r²SCAN+rVV10 gives an isolated Zr adatom at the A step of stepped Pd(111) (square microfacet) (remark: this method missed its lab check on metal adatoms; the adatom is metastable, as it's lower once it enters or rearranges the surface; the slab's magnetism may be an artefact) an adsorption energy at the step foot, relative to the free atom (negative = bound) of -8.512 eV.